Compound & Case & Functional & Remark & Result \\
\hline
W substituting for Ga, with F added, near the a-Al$_{2}$O$_{3}$/a-InGaZnO$_{4}$ interface & 2.4 Å into the amorphous InGaZnO4 from interface 1 & DFT-r2SCAN & one site in one model; includes a wider rearrangement of the stack; not checked against measurements & binding energy (positive if bound) relative to a free F atom (charge +2 before and after) 5.94 eV; binding energy (positive if bound) relative to a free F atom (Fermi level at the VBM of amorphous InGaZnO4) 3.85 eV; binding energy (positive if bound) relative to a free F atom (Fermi level at mid-gap of amorphous InGaZnO4) 4.60 eV; binding energy (positive if bound) relative to a free F atom (Fermi level at the CBM of amorphous InGaZnO4) 5.36 eV \\
C on O's site with added F near the interface of amorphous SiO2 on amorphous InGaZnO4 (model 2) & 4.0 Å into the amorphous InGaZnO4 from interface 1 & DFT-r2SCAN & one site in one model; includes a wider rearrangement of the stack; not checked against measurements & binding energy (positive if bound) relative to a free F atom (charge +1 before and after) 6.07 eV \\
defect complex of an oxygen vacancy and an added fluorine atom near the a-Al$_{2}$O$_{3}$/a-InGaZn$_{4}$O$_{7}$ heterointerface & 1.0 Å into the amorphous InGaZn4O7 from interface 1 & DFT-HSE06 & one site in one model; a lower structure may be missing; not checked against measurements & binding energy (positive if bound) relative to a free F atom (Fermi level at the VBM of amorphous InGaZn4O7) 3.06 eV; binding energy (positive if bound) relative to a free F atom (Fermi level at mid-gap of amorphous InGaZn4O7) 4.29 eV; binding energy (positive if bound) relative to a free F atom (Fermi level at the CBM of amorphous InGaZn4O7) 5.53 eV \\
defect complex of an oxygen vacancy and an added fluorine atom near the a-HfO$_{2}$/a-In$_{3}$GaZn$_{2}$O$_{8}$ heterointerface & 6.4 Å into the amorphous In3GaZn2O8 from interface 1 & DFT-HSE06 & one site in one model; not checked against measurements & binding energy (positive if bound) relative to a free F atom (charge +1 before and after) 5.78 eV \\